With hybrid DFT (HSE06), we obtain for C49 hafnium disilicide in Cmcm (at 8 gigapascals) a density of states within about 0.2 eV of the Fermi level of 0.198 states/eV per atom.

With AM05, we obtain for copper indium telluride (Cu3In2Te2) in R-3m a density of states within about 0.2 eV of the Fermi level of 0.231 states/eV per atom.